Calculated properties

hydroxylated α-cristobalite SiO2(101) with 4.9 single silanols per nm², reaction O-SiMe3* + ZrCl4 → O-ZrCl3* + SiMe3Cl (inhibitor's displacement; following O-H* + SiMe3(NMe2) → O-SiMe3* + HNMe2; the grafted Si is bonded to one O of the surface), 1.63 nm² slab cell by HSE06-D3(BJ)//r2SCAN+rVV10 (remark: not checked against measurements; a higher saddle may lie on the way) → E_a (relative to the adsorbed state) 1.91 eV, E_TS relative to separated reactants 0.74 eV, reverse activation barrier measured from the adsorbed final state 1.60 eV, energetic span of the reaction path, desorption included (largest rise from any state to a later one) 1.91 eV
Si(111), with one Cl on each top Si atom, etch step (*Si)3SiCl + Cl(g) → (*Si)2SiCl2 + *Si• (Cl• breaking the Si-Si back bond), 1.15 nm² cell by r2SCAN+rVV10 (remark: this method missed its lab check on barriers; its electronic state is in doubt; semilocal DFT tends to lower or remove radicals' barriers; the etchant has already bound at the start; the saddle may be that of another motion) → forward activation energy, relative to the initial state (IS) 0.18 eV, overall activation barrier (maximum energy increase from any state to a subsequent one) 0.18 eV
H-terminated Si0.5Ge0.5(100)-(2×1) with one H per dimer atom, etch step (*Ge)2(*GeH)SiH + H2O(g) → (*Ge)(*GeH)SiH(OH) + *GeH (H2O breaking the Si-Ge back bond), attack on the 2.39 Å bond of the Si with pre-reaction bonds to H (1.49 Å) and Ge (2.38, 2.39, 2.45 Å), in a cell of 1.22 nm² by rev-vdW-DF2//r2SCAN+rVV10 (remark: r2SCAN+rVV10 missed its lab check on barriers; one random arrangement of the alloy) → forward barrier from the adsorbed state 1.30 eV, TS energy relative to isolated reactants 1.09 eV, back-reaction barrier 1.09 eV, overall reaction barrier, taken as the greatest climb from any state to one after it 1.30 eV
otherwise H-covered Ge(001)-2×1, reaction Si4H10(g) → Si2H5* + Si2H5* (dissociative adsorption) at the two atoms of one dimer (bare Ge and bare Ge), 2.56 nm² cell by RPBE//r2SCAN+rVV10 (remark: r2SCAN+rVV10 missed its lab check on barriers) → E_a (relative to the adsorbed state) 0.77 eV, E_TS relative to separated reactants 1.06 eV, reverse barrier height E_b,rev 1.97 eV, effective energy barrier (largest climb from any state to any later state on the path) 1.06 eV